[r2SCAN+D3(BJ)] InSb2S4F (C2/m, #12): mean distance from F to its 2 nearest neighbours = 2.261 Å